HSE06 gives EuPd2P2 (I4/mmm) a theoretical band gap of 0.00 eV. HSE06 predicts that Cl₁₀EuSr₄ (I4/mmm, No. 139) has a theoretical band gap of 3.86 eV. r2SCAN+U+rVV10 gives Br₆IrKNi (P312, No. 149) a CBM effective mass of 7.10 m0. r²SCAN predicts that CaGe₃Ru (I4mm, No. 107) has a Drude plasma frequency of 4.12 eV, a Fermi-surface rms average of v_F of 4.98 ×10⁵ m/s, a figure of merit ρ_0λ of 15.4 ×10⁻¹⁶ Ω m², a minimum plasma frequency of 3.90 eV, a maximum Drude plasma frequency of 4.23 eV and a ρ × λ (best axis) of 14.6 ×10⁻¹⁶ Ω m².